Simulation summary

- Cr₂W₃N₅ (P6̄m2): DFT-PBE (remark: doubtful) spin polarisation near the Fermi level 22.76 %, maximum local spin moment 0.687 Bohr magnetons
- Li₈VO₆ (R3̄): DFT-PBEsol (remark: doubtful) spin polarisation near the Fermi level 99.64 %
- Cr₄MoN₅ (R3̄m): DFT-PBE spin polarisation near the Fermi level 60.99 %, maximum local spin moment 2.601 Bohr magnetons
- VSnSe4, sheet, -1% uniaxial strain along a shortest lattice vector: DFT-PBEsol (remark: doubtful) spin polarisation near the Fermi level 9.88 %, maximum local spin moment 0.284 Bohr magnetons
- Ni2In-type Mn₂Sn: DFT (LDA) spin polarisation near the Fermi level -31.57 %, maximum local spin moment 2.574 Bohr magnetons
- MnTe, two-dimensional crystal: DFT (LDA) spin polarisation near the Fermi level 52.52 %, maximum local spin moment 1.504 Bohr magnetons
- Fe2AlO4 spinel (Fd-3m), +2.4% shear strain between [001] and [110]: DFT-PBEsol (remark: doubtful: the average over energy may be far from the value at the Fermi level itself, and can even change the other way) spin polarisation near the Fermi level -71.39 %
- Mg2CrB6 (P6/mmm): DFT-r2SCAN spin polarisation near the Fermi level 42.75 %, maximum local spin moment 2.285 Bohr magnetons
- Co7Si4 (P-6m2), spins ferromagnetic: DFT-r2SCAN spin polarisation near the Fermi level -47.40 %, maximum local spin moment 1.588 Bohr magnetons
- Pb₂BiVO₆ (P4/mmm), at 6 GPa: rev-vdW-DF2 (remark: not the ground state) spin polarisation near the Fermi level 70.93 %, maximum local spin moment 0.982 Bohr magnetons
- SrCaRu₂O₆ (P4/mmm), at 12 GPa: revPBE spin polarisation near the Fermi level 4.87 %
- NbVN2 (P4/mmm): DFT-r2SCAN (remark: doubtful) spin polarisation near the Fermi level 25.74 %, maximum local spin moment 1.649 Bohr magnetons